First-principles data

Compound  Symmetry  Method  Remark  Result
cubic Mg4Ir7P6  Im-3m, No. 229  DFT (r2SCAN)  -  elastic constant (C11) 314 GPa; elastic constant (C12) 137 GPa; elastic constant (C44) 88.7 GPa
monoclinic Ca4IrPd  C2/c, No. 15  DFT (r2SCAN)  elastically unstable  elastic constant (C11) 75.1 GPa; elastic constant (C12) 16.4 GPa; elastic constant (C13) 22.2 GPa; elastic constant (C22) 65.0 GPa; elastic constant (C23) 24.2 GPa; elastic constant (C33) 77.4 GPa
tetragonal LaRuGe  P4/nmm, No. 129  DFT (r2SCAN)  -  elastic constant (C11) 166 GPa; elastic constant (C12) 69.8 GPa; elastic constant (C13) 39.5 GPa; elastic constant (C33) 83.4 GPa; elastic constant (C44) 19.0 GPa; elastic constant (C66) 89.5 GPa
triclinic ordered Ge0.4375Si0.5625  P1, No. 1  DFT (r2SCAN)  -  elastic constant (C44) 76.6 GPa; elastic constant (C55) 76.6 GPa; elastic constant (C66) 48.5 GPa; elastic constant (C14) 0.0 GPa; elastic constant (C15) 0.0 GPa; elastic constant (C16) 0.0 GPa
trigonal K2PtC2  P-3m1, No. 164  DFT (r2SCAN)  -  elastic constant (C11) 42.1 GPa; elastic constant (C12) 19.3 GPa; elastic constant (C13) 10.0 GPa; elastic constant (C33) 352 GPa; elastic constant (C44) 6.2 GPa; elastic constant (C14) -3.4 GPa
orthorhombic TbCd3  Cmcm, No. 63  DFT (r2SCAN)  -  elastic constant (C11) 68.2 GPa; elastic constant (C12) 59.6 GPa; elastic constant (C13) 53.0 GPa; elastic constant (C22) 97.7 GPa; elastic constant (C23) 31.9 GPa; elastic constant (C33) 124 GPa
orthorhombic Ti5Ag  Cmmm, No. 65  DFT (r2SCAN)  -  elastic constant (C11) 155 GPa; elastic constant (C12) 95.3 GPa; elastic constant (C13) 93.7 GPa; elastic constant (C22) 141 GPa; elastic constant (C23) 99.0 GPa; elastic constant (C33) 151 GPa
monoclinic IrPd3Ge4  Pm, No. 6  DFT (r2SCAN)  -  elastic constant (C11) 233 GPa; elastic constant (C12) 130 GPa; elastic constant (C13) 105 GPa; elastic constant (C22) 186 GPa; elastic constant (C23) 124 GPa; elastic constant (C33) 225 GPa